Computed values

We ran DFT (PBEsol) on the (110) surface plane of Co5Mn3Ni2 (space group P4/mmm, #123) (film thickness 3.4 Å) (remark: not the ground state) and found that its calculated band gap E_g is 0.00 eV.
When the (100) surface plane of LiO4PZn (space group I-4, #82) (film thickness 4.7 Å) is calculated with HSE06 hybrid DFT, the calculated band gap E_g is 5.64 eV.
We ran r2SCAN meta-GGA on the (11-20) surface plane of BGaNP (space group P3m1, #156) (film thickness 9.5 Å) and found that its calculated band gap E_g is 1.45 eV.
We ran HSE12s on the (001) surface plane of Ag2CuIn4 (space group C2/m, #12) (film thickness 10.8 Å) and found that its calculated band gap E_g is 0.00 eV.
When the (11-20) surface plane of Co4CuNi (space group P3m1, #156) (film thickness 7.4 Å) is calculated with HSE06 hybrid DFT, the calculated band gap E_g is 0.00 eV.
When a (100)-cut slab of In3Pd2 (thickness ≈ 11 Å, Sn substituted for the outermost In) is calculated with HSE06 hybrid DFT, the calculated band gap E_g is 0.00 eV.
We ran HSEsol on the (010) surface plane of Cd2MgSSe2 (space group Immm, #71) (film thickness 11.0 Å) and found that its calculated band gap E_g is 1.40 eV.
We ran HSE03 on the (11-20) surface of InGa2BAs4 (space group R3m) (7.8 Å film) and found that its calculated band gap E_g is 1.25 eV.
We ran N12-SX on the (100) surface plane of Ba2CaS3 (space group Immm, #71) (film thickness 6.4 Å) and found that its calculated band gap E_g is 2.10 eV.
We ran HSE03 on the (10-11) surface of LaBiO3 (space group R-3) (10.2 Å film) and found that its calculated band gap E_g is 3.55 eV.
Experiment gives CsK2Sb (Fm-3m) a band gap of 1.0 eV (cubic, p-type photocathode). When bialkali antimonide CsK2Sb is calculated with r2SCAN meta-GGA, the calculated band gap E_g is 1.57 eV.
When CoNb3RhV3 (space group R3, #146) is calculated with MS0, the calculated band gap E_g is 0.00 eV.
When Ga4Al2N3P3 (space group R3) is calculated with MS1, the calculated band gap E_g is 0.00 eV.
When Co5FeHf4Mn2 (space group C2/m, #12) is calculated with HSE06 hybrid DFT, the calculated band gap E_g is 0.00 eV.
Experimentally, O2Sn (phase not stated) has a band gap of 3.6 eV (bulk, approximate). When O2Sn (space group P63/mmc, #194) is calculated with HSE06 hybrid DFT, the calculated band gap E_g is 3.64 eV.
When CoHf2Ni6 (space group C2/m, #12) is calculated with HISS, the calculated band gap E_g is 0.00 eV.
When the (010) surface of KCNS (space group Pbcm) (13.1 Å film) is calculated with HSE06@PBE, the calculated band gap E_g is 5.34 eV.
Experimentally, IrV3 (A15, Pm-3n) has a band gap of 0 eV (a metal, no gap). When IrV3 (space group Fm-3m, #225) is calculated with HSE06 hybrid DFT, the calculated band gap E_g is 0.00 eV.
We ran r²SCAN+rVV10 on the (110) surface plane of CuNi3 (space group P4/mmm, #123) (film thickness 8.7 Å) and found that its calculated band gap E_g is 0.00 eV.
We ran HSE06 hybrid DFT on Ag2Cr2S6Sb (space group C2/m, #12) and found that its calculated band gap E_g is 0.64 eV.
We ran HSE06 hybrid DFT on the (110) surface of MgHfPt2Sb2 (space group I-42d) (4.5 Å film) and found that its calculated band gap E_g is 0.52 eV.
We ran r2SCAN meta-GGA on the (110) surface plane of Ag3Zr2 (space group I4/mmm, #139) (film thickness 7.1 Å) and found that its calculated band gap E_g is 0.00 eV.
We ran HSE06 hybrid DFT on the (100) surface plane of ordered Mg0.5Hg0.5Se (space group Pna21, #33) (film thickness 14.8 Å) and found that its calculated band gap E_g is 2.03 eV.
When the (10-10) surface of Sc3MnAl3Si2 (space group P-62m) (22.8 Å film) is calculated with DFT (PBEsol) (remark: not the ground state), the calculated band gap E_g is 0.00 eV.